First-principles data

Q: What does DFT-PBEsol give for rhombohedral LiAg<sub>3</sub>TiSeS<sub>3</sub> (No. 160) (remark: doubtful)?
A: The mean electron effective mass is 1.64 m_e.

Task: estimate the optB88-vdW result for orthorhombic Ag<sub>2</sub>PdSn (No. 38) (lattice parameters set to Ag<sub>2</sub>InSn values).
Answer: density of states within about 0.2 eV of the Fermi level 0.332 states/eV per atom and mean Fermi velocity 6.296 10⁵ m/s

Task: estimate the mBEEF result for orthorhombic HfZrSi (No. 46).
Answer: density of states within about 0.4 eV of the Fermi level 0.461 states/eV per atom and energy of mixing from Hf2Si and Zr2Si in the I4/mcm structure 4.451 meV/atom

Q: What does LC-ωPBE give for orthorhombic Li<sub>6</sub>TePo<sub>2</sub> (No. 71)?
A: The theoretical band gap is 7.03 eV.

Task: estimate the PET-OMAD-S (machine-learned potential) result for Ti2W5 (R-3m).
Answer: shear modulus (Hill average) 69.04 GPa, Young's modulus (Hill average) 188.0 GPa, elastic constant C11 319.0 GPa, elastic constant C12 184.4 GPa, elastic constant C13 173.7 GPa and elastic constant C33 336.8 GPa

Task: estimate the DFT-r2SCAN result for SnGe6Si (I-4) (+1% biaxial strain in the (001) plane).
Answer: lowest optical phonon at the zone centre (negative if imaginary) 78.60 cm⁻¹

Task: estimate the DD-PBE0 result for hexagonal YTlSe<sub>2</sub> (No. 194).
Answer: theoretical band gap 1.91 eV

Task: estimate the DFT-PBEsol result for NaRhF6 (R-3).
Answer: volume 15.3 Å³/atom

Q: What does DFT-r2SCAN give for rhombohedral CdSiF<sub>6</sub> (No. 148)?
A: The mean electron effective mass is 0.60 m_e.

Task: estimate the DFT-r2SCAN result for ZrPtSe2Te2 (P3m1) (-0.75% uniaxial strain along [11-20]).
Answer: density of states within about 0.2 eV of the Fermi level 0.163 states/eV per atom

Q: What does B3PW91 give for cubic TiMnCoGe (No. 216)?
A: The theoretical band gap is 1.51 eV.

Task: estimate the DFT-HSE06 result for monoclinic CoSn (No. 11).
Answer: formation energy 0.44 eV/atom
In experiments on CoSn (P6/mmm), the formation enthalpy is -7 kcal/mol, or -0.152 eV/atom (298 K).

Task: estimate the HISS result for orthorhombic Y<sub>6</sub>Zn<sub>3</sub>AlGa<sub>2</sub> (No. 71) (+1.2% [001] uniaxial strain).
Answer: theoretical band gap 0.00 eV

Task: estimate the DFT-PBEsol result for rhombohedral InAlS<sub>3</sub> (No. 161) (-3% [0001] uniaxial strain).
Answer: energy relative to the unstrained cell 6.185 meV/atom and uniaxial stress, positive in tension -3.398 GPa

Task: estimate the TPSSh result for thortveitite-type indium disilicate.
Answer: theoretical band gap 4.14 eV

Task: estimate the PET-OMat-S (machine-learned potential) result for orthorhombic GaAl<sub>3</sub>N<sub>3</sub>Sb (No. 38).
Answer: volume 14.4 Å³/atom

Task: estimate the r²SCAN+SOC result for orthorhombic scandium monogermanide (No. 63).
Answer: volume 19.1 Å³/atom

Q: What does r²SCAN+D4 give for tetragonal RbNaMg<sub>2</sub>As<sub>2</sub> (No. 99)?
A: The theoretical smallest direct gap is 1.388 eV.

Task: estimate the PET-OMAD-S (machine-learned potential) result for half-Heusler titanium cobalt antimonide.
Answer: volume 16.4 Å³/atom

Q: What does DFT (LDA) give for tetragonal CrCoPt<sub>2</sub> (No. 123) (remark: doubtful)?
A: The density of states within about 0.2 eV of the Fermi level is 1.162 states/eV per atom, the mean Fermi velocity is 2.748 10⁵ m/s, the spin polarisation near the Fermi level is 88.78 % and the largest spin moment on one atom is 2.445 μB.

Task: estimate the GFN1-xTB (tight binding) result for In2Ga2N3As (Pmm2) (+1.2% biaxial strain in the (010) plane).
Answer: volume 17.2 Å³/atom

Task: estimate the MS-B86bl result for rhombohedral CsScSSe (No. 160).
Answer: volume 28.7 Å³/atom

Q: What does MVS give for tetragonal Mg<sub>2</sub>Cd<sub>2</sub>ZnSe<sub>5</sub> (No. 119)?
A: The hole mass (harmonic mean over directions) is 0.525 m_e.

Q: What does DFT-PBEsol give for TlGeI3 (R-3)?
A: The static dielectric constant is 21.8.

Q: What does DFT-PBEsol give for trigonal ordered Mg<sub>0.75</sub>Cd<sub>0.25</sub>O (No. 156)?
A: The elastic Debye temperature is 423.7 K.

Task: estimate the N12 result for monoclinic Zn<sub>4</sub>Al (No. 12).
Answer: density of states within about 0.2 eV of the Fermi level 0.282 states/eV per atom, Drude plasma energy (mean over directions) 10.53 eV and resistivity times mean free path, ρλ (mean over directions) 6.660 10⁻¹⁶ Ω m²

Q: What does PET-OMat-S (machine-learned potential) give for Co3TlAl2 (P4/mmm) (remark: without LO-TO splitting)?
A: The highest zone-center phonon frequency is 367 cm-1.

Task: estimate the N12-SX result for orthorhombic InGaNSb (No. 31).
Answer: theoretical band gap 0.00 eV

Task: estimate the MACE-MPA-0 (machine-learned potential) result for hexagonal ScPd<sub>2</sub>Ga (No. 194).
Answer: formation energy -0.84 eV/atom

Task: estimate the DFT-r2SCAN result for Ga2Al2PAs3 (Fmm2) (+0.75% biaxial strain in the (001) plane).
Answer: energy relative to the unstrained cell 0.978 meV/atom and mean in-plane stress, positive in tension 0.933 GPa

Q: What does DFT-HSE06 give for rhombohedral Rb<sub>3</sub>K<sub>2</sub>AgBiSb (No. 160)?
A: The density is 3.913 g/cm³, the mean distance to the nearest neighbour is 3.342 Å, the lattice constant a is 6.177 Å, the lattice constant c is 29.79 Å, the mean distance from Sb to its nearest neighbour is 2.691 Å and the mean distance from Bi to its nearest neighbour is 2.777 Å.

Q: What does DFT-HSE06 give for gamma''-NbNi<sub>3</sub> (No. 139) (remark: without LO-TO splitting)?
A: The highest zone-center phonon frequency is 252 cm-1.